DFT results

With DFT-PBEsol, we obtain for Ni at the symmetric Σ11 (113)[11̄0] tilt GB in face-centered cubic Rh (1.19 at/nm² of solute) (remark: the same calculation in r2SCAN missed its lab check) a most negative segregation energy among the sites, from the most stable site in bulk Rh (negative = attractive) of -0.10 eV.